Calculated properties

We ran SOGGA on AlCo<sub>4</sub>B [I422, No. 97] (120° spin-spiral state) and found that its average DOS within approximately ±0.4 eV of the Fermi level is 1.434 states/eV per atom, its max. atomic spin moment m<sub>s</sub> is 0.643 μB and its energy relative to the state initialized with parallel spins is 57.57 meV per Co atom. When Pd9InSn2 [P4/mmm] (on the lattice of Ni9InSn2) is calculated with DFT-r2SCAN, the average DOS within approximately ±0.4 eV of the Fermi level is 0.445 states/eV per atom. We ran BEEF-vdW on Co<sub>6</sub>FeMn [I4/mmm, No. 139] and found that its average DOS within approximately ±0.4 eV of the Fermi level is 1.407 states/eV per atom, its spin polarization P close to the Fermi level is -18.75 % and its max. atomic spin moment m<sub>s</sub> is 2.043 μB. We ran GFN1-xTB (tight binding) on PdPt3Se8 [R-3] and found that its average DOS within approximately ±0.4 eV of the Fermi level is 0.470 states/eV per atom.